DFT results

Ag2CuIn in P4/mmm | DFT-PBEsol | DOS near E_F (about ±0.2 eV): 0.286 states/eV per atom | mean Fermi speed: 11.64 10⁵ m/s | G_H: 29.08 GPa | Hill-averaged Young's modulus: 80.27 GPa | elastic stiffness coefficient c11: 129.7 GPa | elastic stiffness coefficient c12: 113.4 GPa
W₂Ru in Cmmm | DFT-PBEsol | DOS near E_F (about ±0.2 eV): 0.784 states/eV per atom
Ti₂S₃Te in P3m1 | hybrid DFT (HSE06) | DOS near E_F (about ±0.2 eV): 0.231 states/eV per atom
InGa4N4Sb in R3m | DFT-PBEsol (remark: doubtful) | DOS near E_F (about ±0.2 eV): 0.140 states/eV per atom
LaCo2GeSi in I4mm | DFT (r2SCAN) | DOS near E_F (about ±0.2 eV): 0.640 states/eV per atom | directionally averaged bare plasma frequency: 3.870 eV | basal-plane Drude plasma energy ħω_p: 3.055 eV | Drude plasma energy ħω_p along the c axis: 5.123 eV | orientationally averaged ρλ figure of merit: 14.90 10⁻¹⁶ Ω m² | product of resistivity and electron mean free path in the ab plane: 21.40 10⁻¹⁶ Ω m²
MgMnNi₄Au₂N₂ in I4/mmm, -1% (100) biaxial strain | r2SCAN+rVV10 (remark: not the ground state) | DOS near E_F (about ±0.2 eV): 0.448 states/eV per atom | spin polarization near E_F: -3.82 % | highest spin moment of any atom: 3.168 Bohr magnetons | strain energy: 2.125 meV atom⁻¹ | mean in-plane stress (negative in compression): -3.034 GPa
ZrRh₂Ni in P4/mmm | r2SCAN+rVV10 | DOS near E_F (about ±0.2 eV): 0.999 states/eV per atom | mean Fermi speed: 3.276 10⁵ m/s
BaCu₂GaGe in I4̄m2 | DFT-PBEsol | DOS near E_F (about ±0.2 eV): 0.557 states/eV per atom | G_H: 27.54 GPa | Hill-averaged Young's modulus: 71.71 GPa | elastic stiffness coefficient c11: 111.6 GPa | elastic stiffness coefficient c12: 22.00 GPa | elastic stiffness coefficient c13: 48.58 GPa